Computed values

Q: What does r²SCAN give for Al₅C₃N in P6₃/mmc, No. 194?
A: The net moment is 0.00 μB/atom.

Task: estimate the HSEsol result for Ba₂SbBr in Fm3̄m, No. 225.
Answer: net moment 0.00 μB/atom